Task: estimate the RPBE//rev-vdW-DF2 result for the elementary step HCN* + * → CH* + N* on NbSi2(10-12) with Si termination (remark: the barrier may be far too high, as the path may not begin at the reactant's lowest pose).
Answer: E_a from the adsorbed reactant 0.95 eV and transition-state energy relative to the gas-phase reactant -0.42 eV

Q: What does RPBE//rev-vdW-DF2 give for the reaction CH2N* → HCN* + H* on Ni/Si-terminated NiSi(010) (axes b < a < c)?
A: The E_a from the adsorbed reactant is 1.01 eV.

Task: estimate the r2SCAN+rVV10//rev-vdW-DF2 result for Rh(CH3)Cl2* dissociation into RhCl2* and CH3* on Rh(111) (remark: the same calculation in rev-vdW-DF2 missed its lab check; the slab's lower magnetic state isn't used).
Answer: E_a from the adsorbed reactant 0.34 eV

Q: What does r2SCAN+rVV10//rev-vdW-DF2 give for the elementary step SiN(C(CH3)(NCH3))(CH3)* → Si* + Me-amd* over Ni(111) (Me-amd: N,N'-dimethylacetamidinate) (remark: the same calculation in rev-vdW-DF2 missed its lab check)?
A: The E_a from the adsorbed reactant is 0.36 eV.

Task: estimate the r2SCAN+rVV10//rev-vdW-DF2 result for the reaction W((CH3)3CN)2(N(CH3)2)2* → W(CH3C(CH2)(CH3)N)((CH3)3CN)(N(CH3)2)2* + H* on W(110) (remark: the same calculation in rev-vdW-DF2 missed its lab check).
Answer: E_a from the adsorbed reactant 0.58 eV and transition-state energy relative to the gas-phase reactant -4.62 eV

Q: What does r2SCAN+rVV10//rev-vdW-DF2 give for the reaction cyclo[C(CH)CCHCHCH]* → cyclo[C(C)CCHCHCH]* + H* on Al/Sc-terminated Al3Sc(111) (remark: the same calculation in rev-vdW-DF2 missed its lab check)?
A: The E_a from the adsorbed reactant is 1.41 eV.

Task: estimate the r2SCAN+rVV10//rev-vdW-DF2 result for the surface reaction BH2Cl_ads → BH2_ads + Cl_ads on single-crystal Cu(111) (remark: the same calculation in rev-vdW-DF2 missed its lab check).
Answer: E_a from the adsorbed reactant 0.26 eV and transition-state energy relative to the gas-phase reactant -1.13 eV

Task: estimate the optB88-vdW//rev-vdW-DF2 result for MoO2(NH2)* → MoO2* + NH2* on the Mo/N-terminated β-Mo2N(001) surface (remark: the same calculation in rev-vdW-DF2 missed its lab check).
Answer: E_a from the adsorbed reactant 0.63 eV

Task: estimate the r2SCAN+rVV10//rev-vdW-DF2 result for the SiHF3* ⟶ SiHF2* + F* dissociation on the mixed Ru/Si-terminated (110) facet of RuSi (CsCl type) (remark: the same calculation in rev-vdW-DF2 missed its lab check; a pose with a barely broken bond is lower; the barrier may be too low, as DFT didn't follow the whole path; it probably has a faster way to split; DFT didn't follow the whole path).
Answer: E_a from the adsorbed reactant 1.02 eV

Task: estimate the optB88-vdW//rev-vdW-DF2 result for the reaction Mo(CO)5* → Mo(CO)4* + CO* on Mo(110) (remark: the same calculation in rev-vdW-DF2 missed its lab check; the barrier may be too low, as DFT didn't follow the whole path).
Answer: E_a from the adsorbed reactant 0.21 eV

Q: What does RPBE//rev-vdW-DF2 give for the surface reaction SiH2N(CH3)2(a) → SiHN(CH3)2(a) + H(a) on the Si termination of TiSi(210) (unit cell axes b < c < a)?
A: The E_a from the adsorbed reactant is 0.31 eV.

Q: What does rev-vdW-DF2 give for the reaction Ru(EtCp)2* → Ru(cyclo[C(CHCH3)CHCHCHCH])(EtCp)* + H* on Ru(0001) precovered with 0.6 (EtCp) per nm² (1.59 nm² cell) (remark: this method missed its lab check on clean surfaces' barriers)?
A: The E_a from the adsorbed reactant is 0.49 eV and the transition-state energy relative to that on the clean surface, both referenced to the gas phase is 0.27 eV.

Task: estimate the rev-vdW-DF2 result for the reaction SiF2CH3* → SiFCH3* + F* on Si-terminated C49-TiSi2(021) (axes a < c < b) (remark: this method missed its lab check).
Answer: E_a from the adsorbed reactant 0.76 eV

Task: estimate the optB88-vdW//rev-vdW-DF2 result for the reaction TaCp2* → Ta(cyclo[CCHCHCHCH])(Cp)* + H* on Si-terminated TaSi2(10-12) (remark: the same calculation in rev-vdW-DF2 missed its lab check; the surface itself rearranges).
Answer: E_a from the adsorbed reactant 0.33 eV

Task: estimate the rev-vdW-DF2 result for the elementary step TiHBr3* + * → TiBr3* + H* on Al3Ti(110) with Al termination (remark: this method missed its lab check).
Answer: E_a from the adsorbed reactant 0.73 eV

Q: What does rev-vdW-DF2 give for the reaction CH3CHCH* → CH3CCH* + H* on Si-terminated NiSi2(111) (remark: this method missed its lab check)?
A: The E_a from the adsorbed reactant is 1.35 eV.

Task: estimate the optB88-vdW//rev-vdW-DF2 result for the decomposition SiOH* ⟶ OH* + Si* over Si-terminated Mo5Si3(110) (remark: the same calculation in rev-vdW-DF2 missed its lab check).
Answer: E_a from the adsorbed reactant 1.05 eV

Task: estimate the r2SCAN+rVV10//rev-vdW-DF2 result for the elementary step Si2Cl6* + * → SiCl2SiCl3* + Cl* on CoSi2(111) with Si termination (remark: the same calculation in rev-vdW-DF2 missed its lab check).
Answer: E_a from the adsorbed reactant 0.83 eV and transition-state energy relative to the gas-phase reactant 0.32 eV

Task: estimate the rev-vdW-DF2 result for the reaction Ta(CH3)2NCl2* → Ta(CH3)2Cl2* + N* on N-terminated ε-TaN(10-11) (remark: this method missed its lab check; a lower path, on which other bonds change too, may exist; the barrier may be too low, as DFT didn't follow the whole path).
Answer: E_a from the adsorbed reactant 1.50 eV

Q: What does rev-vdW-DF2 give for MoOBr_ads → MoO_ads + Br_ads on silicon-terminated tetragonal MoSi2(112) (remark: this method missed its lab check)?
A: The E_a from the adsorbed reactant is 0.59 eV.

Q: What does rev-vdW-DF2 give for cyclo[C(CCH)CCHCHCH]* → cyclo[C(CCH)CCCHCH]* + H* on Ir(211) (remark: this method missed its lab check)?
A: The E_a from the adsorbed reactant is 1.27 eV.

Task: estimate the rev-vdW-DF2 result for Mo3Si(110), Si-terminated: cyclo[CCCHCHCHCH]* → CCHCHCHCHC* (remark: this method missed its lab check).
Answer: E_a from the adsorbed reactant 1.45 eV

Q: What does optB88-vdW//rev-vdW-DF2 give for the surface reaction CH3C(CH3)OH_ads → CH3C(CH2)OH_ads + H_ads on single-crystal Co(0001) (remark: the same calculation in rev-vdW-DF2 missed its lab check)?
A: The E_a from the adsorbed reactant is 0.53 eV.

Task: estimate the rev-vdW-DF2 result for the reaction SiClI* → SiCl* + I* on Co/Si-terminated CoSi(100) (remark: this method missed its lab check).
Answer: E_a from the adsorbed reactant 0.21 eV

Task: estimate the rev-vdW-DF2 result for the surface reaction cyclo[C(CH2)CHCHCHCH]* → cyclo[C(CH)CHCHCHCH]* + H* on a δ-Ni2Si(100) surface terminated by Ni (axes chosen so that b < a < c) (remark: this method missed its lab check).
Answer: E_a from the adsorbed reactant 1.22 eV and transition-state energy relative to the gas-phase reactant -1.51 eV

Task: estimate the r2SCAN+rVV10//rev-vdW-DF2 result for the reaction Al(N(CH3)2)2(Cp)* → Al(N(CH3)2)2* + (Cp)* on Al-terminated RuAl(100) (remark: the same calculation in rev-vdW-DF2 missed its lab check).
Answer: E_a from the adsorbed reactant 0.46 eV and transition-state energy relative to the gas-phase reactant -2.69 eV

Task: estimate the rev-vdW-DF2 result for the reaction BC* → B* + C* on Si-terminated tetragonal WSi2(112) (remark: this method missed its lab check; the surface itself rearranges).
Answer: E_a from the adsorbed reactant 1.81 eV

Q: What does rev-vdW-DF2 give for decomposition of adsorbed CH3CCH to adsorbed CH3C and adsorbed CH on Al/Rh-terminated RhAl(110) (remark: this method missed its lab check)?
A: The E_a from the adsorbed reactant is 1.93 eV and the transition-state energy relative to the gas-phase reactant is -0.38 eV.

Task: estimate the rev-vdW-DF2 result for the reaction Ti(HI)N* → TiN* + HI* on N/Ti-terminated TiN(100) (remark: this method missed its lab check; the top lies below the separated reactants or products).
Answer: E_a from the adsorbed reactant 0.33 eV

Q: What does rev-vdW-DF2 give for the decomposition CH2NH2* → CH2NH* + H* over MnP-structured RhSi (011), Si termination, axes b < a < c (remark: this method missed its lab check)?
A: The E_a from the adsorbed reactant is 0.94 eV.

Q: What does rev-vdW-DF2 give for the reaction BN* → B* + N* on Al/Co-terminated CoAl(110) (remark: this method missed its lab check)?
A: The E_a from the adsorbed reactant is 1.50 eV.

Task: estimate the optB88-vdW//rev-vdW-DF2 result for the CHCHCC* → CCHCC* + H* step on the Si-terminated PtSi(011) slab (axes b < a < c) (remark: the same calculation in rev-vdW-DF2 missed its lab check).
Answer: E_a from the adsorbed reactant 1.89 eV